DFT results

monoclinic Y6O8(O2) (space group C2/m, No. 12) by DFT (r2SCAN) => ρ 5.04 g cm⁻³, signed distance to the hull of all other phases (positive above) 91 meV/atom, E_coh 6.86 eV per atom
tetragonal Mo3Ag2Si5 (space group P4/nmm, No. 129) by DFT (r2SCAN) => total DOS at the Fermi energy 0.22 per eV per atom
tetragonal Ti2MoCo4Al (0 0 1) surface (space group P4/mmm, No. 123) by DFT (r2SCAN) => γ_surf 2.47 J/m2
monoclinic Cu3InO5 (space group P2/c, No. 13) by the learned potential PET-MAD, at its own relaxed structure and not DFT's => mean atomic volume of the MLFF-optimized structure 10.67 A^3/atom, MLIP formation energy (MLIP-relaxed structures) -0.943 eV per atom, ML-potential decomposition energy (negative if stable, all structures relaxed with the same potential) 78 meV/atom
trigonal SrZn2N2 (space group P-3m1, No. 164) by AFQMC on cohesion (against r2SCAN) => AFQMC correction to the cohesive energy -0.04 eV per atom
Ni4FeGeO8 (space group R3m) by r2SCAN+U => formation energy per atom -1.41 eV per atom
tetragonal HfCuAg2 (space group P4, No. 75) by DFT (r2SCAN) => calculated band-gap energy 0.00 eV
orthorhombic Mo4CP2 (1 1 0) surface (space group Pbam, No. 55) by DFT (r2SCAN) => work function 4.81 eV